Calculations on Ba6CN2Te in P-6m2 with MACE-MPA-0 (machine-learned potential) yield a volume of 32.0 Å³ per atom.
Calculations on Au4GaPb in No. 146 with revPBE+D3(BJ) yield a density of states within about 0.2 eV of the Fermi level of 0.360 states/eV per atom.
With PBE, we obtain for orthorhombic tridymite (SiO2) in No. 20 a calculated band gap of 6.29 eV. Experiment gives SiO2 (quartz, P3121) a band gap of 9.0 eV (approximate).
Calculations on In3AlPAs3 in P3m1 with MS2 yield a volume of 26.1 Å³ per atom.
With rev-vdW-DF2, we obtain for PbZnS2 in No. 156 a formation energy of -0.60 eV per atom.
With SevenNet-0 (machine-learned potential), we obtain for ordered GeZr0.5Ti0.5O3 in No. 160 (uniaxial [0001] strain of -2.4%) a volume of 13.6 Å³ per atom.
Calculations on Li2LuInO4 in I-4m2 with PBEsol yield a static dielectric constant of 23.7.
With SCAN, we obtain for Al2PBi in R3m (remark: doubtful: it includes the strain energy of another functional's geometry) a formation energy of -0.21 eV per atom.